First-principles data

## hcp Au, (11-20) surface, slab thickness = 5.7 Å
r2SCAN results
remark: doubtful
surface formation energy: 1.00 J/m^2
lab value: Au (fcc, Fm-3m): mean surface energy 1.4 J/m² (solid surface tension)

## BaCu2P2 (space group I4/mmm, no. 139), (101) surface, slab thickness = 11.3 Å
vdW-DF2 results
remark: doubtful: it includes the strain energy of another functional's geometry
surface formation energy: 0.57 J/m^2

## CuNi2Ti (space group P4/mmm, no. 123), (110) surface, slab thickness = 10.7 Å
HSE06 results
remark: doubtful: it includes the strain energy of another functional's geometry
surface formation energy: 1.80 J/m^2

## CsAcS2 (space group R-3m), (11-20) surface, 8.9 Å film
HSEsol results
remark: doubtful: it includes the strain energy of another functional's geometry
surface formation energy: 0.60 J/m^2

## Ca3Pd4Zr (space group P4/mmm, no. 123), (110) surface, slab thickness = 12.0 Å
MACE-MPA-0 (machine-learned potential) results
surface formation energy: 0.76 J/m^2

## La2CrO6 (space group C2/c), (001) surface, 16.0 Å film
r2SCAN+rVV10 results
surface formation energy: 0.91 J/m^2

## BaCuFSe (space group P4/nmm, no. 129), (100) surface, slab thickness = 8.3 Å
PBEsol results
surface formation energy: 0.43 J/m^2

## Cu4Y (space group I4/mmm, no. 139), (001) surface, slab thickness = 6.7 Å
HISS results
remark: doubtful: it includes the strain energy of another functional's geometry
surface formation energy: 1.21 J/m^2